compound  space group  theory  computed band gap [eV]
RbTaF6  R-3m, #166  r²SCAN  6.92
HfOS  P3m1, #156  HSE06  3.07